DFT results

When an O atom (bonded to 2 Ga and 1 Zn; 3.20 Å from the defect) at interstitial H (charge +1; as a hydroxyl; nearest metals Zn at 2.4 Å, In at 2.5 Å, Zn at 2.6 Å, In at 2.7 Å and Ga at 3.0 Å) in amorphous indium gallium zinc oxide with an atomic ratio of In:Ga:Zn = 4:2:3 is calculated with HSE06 on r2SCAN geometries (remark: such values missed their lab check; a learned potential made the glass), the ¹⁷O quadrupole coupling constant (C_Q) is 6.05 MHz. When an O atom (bonded to 2 In and 2 Zn; 3.34 Å from the defect) at an O vacancy (charge 0; the missing O was bonded to 2 In and 2 Zn; nearest metals In at 1.8 Å, In at 2.2 Å, Zn at 2.4 Å, Zn at 3.0 Å and Zn at 3.4 Å) in amorphous indium gallium zinc oxide with an atomic ratio of In:Ga:Zn = 1:1:4 is calculated with LAK on r2SCAN geometries (remark: such values missed their lab check; a learned potential made the glass; it may ionize in a larger cell), the ¹⁷O quadrupole coupling constant (C_Q) is -2.01 MHz.